First-principles data

In₂BAs₃ (No. 156) by GGA-PBE → unit-cell parameter a 4.060 Å, c lattice constant 10.15 Å, ρ 5.330 g/cm3, mean nearest-neighbour distance 2.385 Å, minimum atomic pair distance r_min 2.061 Å